orthorhombic Fe₈Tc (space group Fmmm); r2SCAN meta-GGA; maximum magnetic moment on an individual atom 2.82 μ_B; saturation magnetization 0.00 T; magnitude of the spin polarisation P at the Fermi energy 0.00 %; energy change from FM to the most stable non-FM ordering -4 meV per magnetic atom
cubic AlZr₃N (space group Pm3̄m); r2SCAN+rVV10; heat of formation -0.99 eV/atom
monoclinic bismuth dioxide (BiO₂) (space group C2/c), (110)-oriented surface; r2SCAN+rVV10; E_vac − E_CBM (semilocal DFT) 3.85 eV; semilocal ionization energy 5.71 eV
cubic Al₃₁Os (space group Pm3̄m), (211)-oriented surface; r2SCAN meta-GGA; specific surface energy 1.11 J m-2
Ru₂Hg₂O₇ pyrochlore, (211)-oriented surface; r2SCAN+rVV10; specific surface energy 1.37 J m-2
chalcopyrite cadmium tin phosphide; a search for surface states (r2SCAN+rVV10) (remark: may differ on a face or cut of like energy); theoretical extent of unoccupied surface states into the band gap 0.00 eV; theoretical in-gap extent of occupied surface states above the bulk VBM 0.00 eV; theoretical total in-gap energy width of surface states 0.00 eV
Ti5Mn4In (space group P4/mmm); r2SCAN meta-GGA; cell volume per atom 14.7 Å³/atom
rhombohedral WBi₆O₁₂ (space group R3̄); r2SCAN+rVV10; cell volume per atom 15.2 Å³/atom
orthorhombic TaNd₃O₇ (space group Cmcm); r2SCAN meta-GGA; heat of formation -3.58 eV/atom
trigonal Cu₁₅Te₈ (space group P3m1), (0001)-oriented surface; r2SCAN meta-GGA; r²SCAN adsorption energy of H₂O -0.25 eV; r²SCAN adsorption energy of NH₃ -0.53 eV; r2SCAN adsorption energy difference (H₂O minus NH₃) 0.282 eV
cubic Ga₇InSb₈ (space group F4̄3m), Be_Ga; the study of a defect (r2SCAN+rVV10, against HSE06's band edges); formation energy of the defect with the Fermi level at mid-gap, under growth conditions that favour it 0.03 eV
rhombohedral Ni₄CaO₈ (space group R3̄m); r2SCAN+U; bulk modulus B0 107 GPa
monoclinic CaGe₃S₄ (space group Pm); a fit to the RPA's screening (on r2SCAN's bands); screening parameter μ 1.26 Å⁻¹
CrVO4-type InPO4 (space group Cmcm); HSE06 hybrid DFT; theoretical minimum direct band gap 4.84 eV; theoretical band gap with SOC 4.54 eV; vs experiment: band gap = 4.5 eV (orthorhombic)
monoclinic HgCu₂GeTe₂Se₂ (space group C2), (111)-oriented surface; r2SCAN+rVV10; specific surface energy 0.50 J m-2
tetragonal InCu₁₆Ni₄₇ (space group I4/mmm); r2SCAN meta-GGA; heat of formation 0.06 eV/atom
cubic AlIn₇P₈ (space group F4̄3m), Znᵢ; r2SCAN+rVV10 (remark: may include the filling of a band); binding energy Eb of one inserted Zn atom -2.63 eV; single-Zn insertion potential -1.31 V
maslovite (PtBiTe), (210)-oriented surface; RPBE; electron work function 4.23 eV
orthorhombic Pt₃La₂Ge (space group Pmm2); r2SCAN+rVV10; shear modulus of elasticity 20 GPa; Young's modulus of elasticity 58 GPa
trigonal NbTaC (space group P3m1); r2SCAN meta-GGA; particle elongation (Gibbs–Wulff construction) 1; Wulff shape flatness 1.03; area-averaged γ of the equilibrium crystal shape (ECS) 2.75 J m-2; formation energy E_f of 5 nm NPs -0.320 eV/atom; ECS sphericity 0.89
orthorhombic Ba₂OI₂ (space group Ibam); HSE06 hybrid DFT; total magnetic moment per atom 0.00 μ_B/atom
Cd2Nb2O7 (space group Fd-3m), (211) surface; r2SCAN meta-GGA (remark: may be polar); specific surface energy 1.28 J m-2
tetragonal InLa₂O₂ (space group I4/mmm); r2SCAN meta-GGA; shear modulus of elasticity 31 GPa; Young's modulus of elasticity 79 GPa
monoclinic Ta₂Mg₂O₇ (space group P2₁/c); r2SCAN meta-GGA; volumetric mass density 6.38 g/cm3; E_compound − E_competing phases 113 meV atom⁻¹; atomization energy per atom 6.57 eV/atom
trigonal MnHg₂Br₆ (space group P3̄1m); r2SCAN+rVV10; bulk modulus B0 22 GPa
bromellite (beryllium oxide); HSE06 with spin-orbit coupling where it matters, over all directions; CBM effective mass 0.59 m_e
tetragonal Ti₃Si₂ (space group P4/mbm), (201)-oriented surface; r2SCAN meta-GGA; electron work function 4.34 eV
orthorhombic Ta₃NaO₈ (space group Ibam); the study of doping limits (r2SCAN, against HSE06's band edges); n-type doping limit (E_CBM − EF) 0.12 eV; EF − EV at the p-type doping limit 1.64 eV
Pd3AuGa4 (space group R3); r2SCAN meta-GGA; volumetric mass density 10.85 g/cm3; E_compound − E_competing phases 17 meV atom⁻¹; atomization energy per atom 3.92 eV/atom; DOS(EF) 0.17 per eV per atom
orthorhombic Sn₃Se (space group Pmm2); HSE06 hybrid DFT; theoretical energy gap 0.00 eV
cubic Ga₃Fe₁₃ (space group Pm3̄m); r2SCAN meta-GGA; heat of formation -0.08 eV/atom
Ag8Cu8Hg7CoGe8S32 (space group I-4); r2SCAN meta-GGA; cell volume per atom 21.2 Å³/atom